First-principles data

With DFT-LDA, we obtain for Sm-doped polar orthorhombic HfO2 (Pca2₁) with Sm on 6.25% of cation sites and charge-compensating vacancies on 1.56% of O sites (zero stress, single Hf30Sm2O63 SQS, single domain, axis 1 ∥ long axis, axis 3 ∥ P (fluorite reference)) (remark: not checked against measurements) a C44 of 90 GPa, a C55 of 88 GPa and a C66 of 125 GPa.